Computed values

HSE06 ΔSCF on r2SCAN+rVV10 geometries gives a C atom (in a molecule with no bond to the surface; bonded to 3 H and N; one of 6 alike) of intact adsorbed SiH(NMe2)3 on amorphous SiO2 with 4.1 OH per nm² (coverage 0.69 per nm²) (remark: not checked against measurements; one small patch, and a learned potential made the glass; the surface is metastable, as it has a lower form) a ΔBE(C 1s) vs. C bonded to 3 H and N in SiH(NMe2)3(g) of -0.05 eV.
PBEsol ΔSCF on r2SCAN+rVV10 geometries gives a C atom (bonded to 3 H and N; one of 8 alike) of intact adsorbed Zr(NMe2)4 on amorphous HfO2 bearing 6.7 OH groups per square nanometer (coverage = 0.84/nm2) (remark: not checked against measurements; one small patch, and a learned potential made the glass; at best metastable, as a reacted form is lower; a bond of the surface opens) a ΔBE(C 1s) relative to C bound to 3 H and N in Zr(NMe2)4(g) of -0.50 eV.
r2SCAN ΔSCF on r2SCAN+rVV10 geometries gives a C atom (bonded to 3 H and N; C-N 1.45 Å; one of 2 alike) of intact adsorbed SiH(NMe2)3 on clean (10-10)-oriented AlN surface (coverage = 1.08/nm2) (remark: not checked against measurements; at best metastable, as a reacted form is lower) a ΔBE(C 1s) vs. C bonded to 3 H and N in SiH(NMe2)3(g) of 1.30 eV, a C 1s core-electron binding-energy shift excluding final-state relaxation, relative to C coordinated by 3 H and N in gas-phase SiH(NMe₂)₃ of 2.14 eV and a final-state (screening) part of the C 1s shift (relative to C bonded to 3 H and N in gaseous SiH(NMe2)3) of -0.84 eV.
PBEsol ΔSCF on r2SCAN+rVV10 geometries predicts that a C atom (in C4H10Ga; bonded to 2 H, C and Ga; one of 2 alike) of the adsorbed product of the step O-H* + GaEt3 → O-GaEt2* + C2H6 on hydroxylated α-Al2O3(0001), with 15.3 bridging OH per nm² (coverage 0.73 per nm²) (remark: not checked against measurements; the product may have lower forms) has a core-level C 1s binding-energy shift (relative to C bonded to 2 H, C and Ga in gaseous GaEt3) of -1.84 eV.
PBEsol ΔSCF on r2SCAN+rVV10 geometries predicts that a C atom (in C5H4N; bonded to N and C, and to O of the surface) of reacted pyridine (split into C5H4N (on Ir and O) and H (on Ir)) on Ir(111), with a quarter layer of O in fcc hollows (2×2) (coverage 0.98 per nm²) (remark: not checked against measurements; other products may be lower) has a core-level C 1s binding-energy shift (relative to C bonded to H, N and C in gaseous pyridine, after adding the adsorbate-free surface's work function) of 0.70 eV.
PBEsol ΔSCF on r2SCAN+rVV10 geometries predicts that a C atom (in C6H18N3O3Zr; bonded to 3 H and N; one of 5 alike) of the adsorbed product of the step O-Zr(NMe2)3* + O3 → O-Zr(NMe2)2(NMeCH2-OOOH)* (earlier: Zr(NMe2)4 binds at O-H and loses NMe2 as HNMe2) on hydroxylated monoclinic ZrO2(-111), with 4.5 bridging OH per nm² (coverage 0.75 per nm²) (remark: not checked against measurements; the product may have lower forms) has a ΔBE(C 1s) relative to C bound to 3 H and N in Zr(NMe2)4(g) of -0.52 eV.
r2SCAN ΔSCF on r2SCAN+rVV10 geometries gives a C atom (bonded to 2 H, N and C) of intact adsorbed BuNH2 on O(2×1)/Mo(110) with threefold-hollow adsorption at θ_O = 0.5 (coverage = 0.89/nm2) (remark: not checked against measurements) a core-level C 1s binding-energy shift (relative to C bonded to 2 H, N and C in gaseous BuNH2, after adding the adsorbate-free surface's work function) of -0.28 eV, an initial-state part of the C 1s shift (relative to C bonded to 2 H, N and C in gaseous BuNH2, after adding the adsorbate-free surface's work function) of 1.68 eV and a final-state (screening) part of the C 1s shift (relative to C bonded to 2 H, N and C in gaseous BuNH2, after adding the adsorbate-free surface's work function) of -1.96 eV.
r2SCAN ΔSCF on r2SCAN+rVV10 geometries gives a C atom (bonded to 3 H and Pt; C-Pt 2.10 Å) of intact adsorbed Pt(MeCp)Me3 on clean Si(100)-p(2×2) with buckled dimers (coverage = 0.85/nm2) (remark: not checked against measurements; partly dissociated, with a bond stretched by over 18%; at best metastable, as a reacted form is lower; a charge-transfer final state, so the main line may lie higher) a core-level C 1s binding-energy shift (relative to C bonded to 3 H and Pt in gaseous Pt(MeCp)Me3) of -1.06 eV and a final-state (screening) part of the C 1s shift (relative to C bonded to 3 H and Pt in gaseous Pt(MeCp)Me3) of -1.64 eV.
HSE06 ΔSCF gives a C atom (bonded to 4 Si at 1.83 to 1.91 Å; 2.7 Å from the defect's centre; 1.4 Å into the 4H-SiC from the interface at the Si face (0001) of 4H-SiC) at a C dangling bond (backed by three Si, a C adatom on the hollow site) (charge -1; 0.4 Å into the amorphous SiO2 from the interface at the Si face (0001) of 4H-SiC) in a stack of SiO2 on the polar faces of 4H-SiC (model 4) (remark: atoms' shifts narrowly missed their lab check; one small model of the interface) a C 1s BE shift (reference: mean peak position inside defect-free 4H-SiC) of -1.03 eV.
PBEsol ΔSCF on r2SCAN+rVV10 geometries gives a C atom (bonded to 3 H and C; one of 3 alike) of intact adsorbed tBuNH2 on clean (110)-oriented RuAl surface (coverage = 1.00/nm2) (remark: not checked against measurements) a core-level C 1s binding-energy shift (relative to C bonded to 3 H and C in gaseous tBuNH2, after adding the adsorbate-free surface's work function) of -0.94 eV.
RPBE ΔSCF on r2SCAN+rVV10 geometries predicts that a C atom (bonded to O and Co, and to 2 Si and Ti of the surface) of intact adsorbed CoCp(CO)2 on bare (001) surface of C54-TiSi2 (coverage = 0.64/nm2) (remark: not checked against measurements; the thin slab distorts; the surface is metastable, as it has a lower form; at best metastable, as a reacted form is lower; a bond of the surface opens) has a ΔEB(C 1s) relative to C bound to O and Co in CoCp(CO)2 gas after adding Φ of the adsorbate-free surface of -4.62 eV.
HSE06 ΔSCF on r2SCAN+rVV10 geometries predicts that a C atom (in C6H18HfN3; bonded to 3 H and N; C-N 1.45 Å; one of 5 alike) of the adsorbed product of the step O-H* + Hf(NMe2)4 → O-Hf(NMe2)3* + HNMe2 on amorphous InGaZnO4 bearing 6.9 OH groups per square nanometer (coverage = 0.86/nm2) (remark: not checked against measurements; one small patch, and a learned potential made the glass; the surface is metastable, as it has a lower form; the product may have lower forms) has a C 1s core-level shift with respect to C bound to 3 H and N in gas-phase Hf(NMe2)4 of -0.95 eV.
HSE06 ΔSCF on r2SCAN+rVV10 geometries gives a C atom (bonded to 2 H, C and S) of intact adsorbed EtSH on clean (110)-oriented GaAs surface (coverage = 0.74/nm2) (remark: not checked against measurements; less sure, as electrons probably drifted into a level that the hole pulls down) a core-level C 1s binding-energy shift (relative to C bonded to 2 H, C and S in gaseous EtSH) of -0.73 eV.
HSE06 ΔSCF on r2SCAN+rVV10 geometries gives a C atom (in C5H9N2, which has no bond to the surface; bonded to H and 2 N) of reacted 1,3-dimethylimidazol-2-ylidene (turned into C5H9N2 (with H from the slab, with no bond to the surface)) on (0001) surface of 4H-SiC with every top-layer Si atom terminated by a single OH (coverage = 1.02/nm2) (remark: not checked against measurements; an idealized termination; other products may be lower) a core-level C 1s binding-energy shift (relative to C bonded to 2 N in gaseous IMe) of 2.54 eV.
PBEsol ΔSCF on r2SCAN+rVV10 geometries predicts that a C atom (bonded to H, O and C, and to Ti of the surface) of intact adsorbed MeCHO on bare TiN(100) (coverage 0.86 per nm²) (remark: not checked against measurements) has a core-level C 1s binding-energy shift (relative to C bonded to H, O and C in gaseous MeCHO, after adding the adsorbate-free surface's work function) of -6.52 eV.
RPBE ΔSCF on r2SCAN+rVV10 geometries predicts that a C atom (in C6H15NSi; bonded to H, N and 2 C; one of 2 alike) of reacted SiH3(NiPr2) (split into C6H16NSi (on N and Ta) and H (on Ta)) on uncovered, distorted (100) face of TaN in its cubic phase (coverage = 0.65/nm2) (remark: not checked against measurements; the thin slab distorts; the surface is metastable, as it has a lower form; the slab is probably too thin, so it may be 0.4 eV off; other products may be lower) has a core-level C 1s binding-energy shift (relative to C bonded to H, N and 2 C in gaseous SiH3(NiPr2), after adding the adsorbate-free surface's work function) of -1.82 eV.